{"formula": "Ba2GaSbO6", "sg": "Fm-3m", "xc": "r2SCAN", "electronic part of the relative permittivity at the r²SCAN level": 4.55}
{"formula": "LuZn3AuSe5", "sg": "P3m1", "xc": "HSE06", "theoretical band gap [eV]": 2.0}